With r²SCAN+SOC, we obtain for the (110) surface plane of Pd4Zn5Zr (P4/mmm) (4.3 Å thick film) (remark: doubtful: it includes the strain energy of another functional's geometry) a specific surface energy of 1.4 J/m^2.
Calculations on the point defect Va_Pd^{0} (site 2 of 3) in CaPd4Sb3Sr2 (P-4m2) (calculated in a cell of 30 atoms) with DFT (r2SCAN) yield an average nearest-neighbor outward relaxation at the defect site of -0.029 Å and a largest atomic shift in the host crystal of 0.066 Å.
Calculations on Ba2IrCu (R3m) with TASK yield a D(E) averaged from about 0.4 eV below to about 0.4 eV above EF of 0.564 states/eV per atom.
Calculations on a sheet of Zr2TiS3Se3 with DFT (r2SCAN) yield an a of 3.674 Å, a lattice parameter b of 19.07 Å and a vertical distance between the top and bottom atoms of 3.226 Å.
Calculations on the (100) surface plane of HgSSe2Zn2 (I-4m2) (4.0 Å thick film) with DFT (r2SCAN) yield an EA of 3.5 eV.
Calculations on the (100) surface of Mn2FeCo (I-4m2) (6.9 Å film) with MEAM (force field) yield a specific surface energy of 1.9 J/m^2.
Calculations on Co2Ni3RuTa2 (Amm2) with rev-vdW-DF2 (remark: doubtful: it includes the strain energy of another functional's geometry) yield a formation enthalpy of -0.3 eV atom⁻¹.
With DFT (r2SCAN), we obtain for Ge substituting for Cd in stannite Cu2CdSnS4 (I-42m) (1 in 4) an a of 5.609 Å, a c-axis lattice parameter of 10.84 Å, a doped-site bond distance d_avg, averaged over the 4 nearest neighbours of 2.605 Å and a lattice volume change on a per-atom basis of 0.464 %.